Computed values

We ran r2SCAN+rVV10 on the 119Sn Mössbauer spectrum of Ba2SnS5 (P21/c) and found that its δ_IS (Sn, rel. to CaSnO3 or SnO2) is 1.35 mm/s, its quadrupole splitting ΔE_Q of Sn is -0.94 mm/s, its principal EFG component V_zz at the Sn site is 11.2 ×10²¹ V/m² and its electric field gradient asymmetry η at the tin nucleus is 0.18.